* SrCaZnAs2 (Cmc21, no. 36): r2SCAN+SOC (remark: doubtful: it includes the strain energy of another functional's geometry) formation energy from the elements -1.19 eV per atom
* Y2Si3N6 (C2/m): vdW-DF-C09 formation energy from the elements -1.45 eV per atom
* SrMgO2 (P3121, no. 152): PBEsol formation energy from the elements -2.66 eV per atom
* AlB3P2Bi2 (Cmm2, no. 35): HSE06 (remark: doubtful: it includes the strain energy of another functional's geometry) formation energy from the elements 0.40 eV per atom
* W2Sn2SSe7 (P3m1, no. 156): r2SCAN+rVV10 formation energy from the elements -0.30 eV per atom
* Nb4VCN4 (P-6m2, no. 187): HSE06 formation energy from the elements -1.04 eV per atom
* Mg2HfZrPt4 (P4/mmm): LDA formation energy from the elements -0.99 eV per atom
* CdSn3Se4 (Pm-3m, no. 221): PET-OMAD-S (machine-learned potential) formation energy from the elements -0.44 eV per atom
* Zn3Hg3Se5Te (P3m1, no. 156): r2SCAN formation energy from the elements -0.47 eV per atom
* Hf3ZrC4 (P-6m2, no. 187): r2SCAN formation energy from the elements -0.90 eV per atom
* RbNaLi2Se2 (P4mm): LDA formation energy from the elements -1.28 eV per atom
* ZrNb2Se4Te2 (P3m1, no. 156): TM (remark: doubtful: it includes the strain energy of another functional's geometry) formation energy from the elements -0.88 eV per atom